- MnFeNi₂ intermetallic (#160), (112̄0) surface plane, 4.9 Å thick layer: PBEsol (remark: doubtful) net spin moment 0.89 μ_B/atom
- FeCoNi intermetallic (#123), (110) surface plane, 5.2 Å thick layer: r²SCAN theoretical electronic band gap 0.00 eV
- NaTl3Br4 (Cmmm): r²SCAN lattice parameter a 9.318 Å, unit-cell edge length b 13.05 Å, lattice parameter c 4.576 Å
- ordered Ba₂Si₀.₅Ge₀.₅ (#166): LDA (remark: doubtful: it includes the strain energy of another functional's geometry) formation enthalpy -0.36 eV/atom
- Sc₂CF₂ (#164): vdW-DF3-opt1 C33 51.20 GPa, C44 64.24 GPa, ν_H 0.197
- strontium tungsten oxide SrWO₄ (#15), rhodium dopant on a tungsten site, substitution level 1/4: HSE06 (remark: doubtful) theoretical widest DOS gap near the Fermi level E_F 1.681 eV
- Mo3WSe6S2 (Cm): r²SCAN+D3(BJ)-ATM (remark: doubtful: it includes the strain energy of another functional's geometry) energy of mixing ΔE_mix (reference states: Mo₃WS₈ and Mo₃WSe₈, both in space group Imm2) 1.552 meV/atom
- Sc3Ru2Al (P4/mmm), (110) surface, 9.1 Å film: r²SCAN mean NN distance 2.714 Å, separation of the film's two opposite outermost atomic planes 7.090 Å, shortest interatomic distance d_min 2.602 Å
- stannite Cu₂ZnSiTe₄: HSE06 theoretical widest DOS gap near the Fermi level E_F 1.047 eV, theoretical energy gap between occupied and unoccupied states 1.047 eV; vs experiment: band gap 1.47 eV (stannite, 300 K, direct)
- Sc₈Ir₂CuAu₃In₂ (#6): HISS+SOC theoretical electronic band gap 0.00 eV
- zinc oxide ZnO (#62), (100) surface plane, 19.8 Å thick layer: r²SCAN+D3(BJ)-ATM E_vac − E_CBM 4.74 eV; vs experiment: ZnO (P63mc): electron affinity 4.2 eV
- indium gallium aluminum antimonide InGa₄AlSb₆ (#6), neutral indium antisite on the gallium site (site 1 of 4), supercell size: 24 atoms, reference: pure elements: SCAN (remark: doubtful: it includes the strain energy of another functional's geometry) ΔE_f 0.01 eV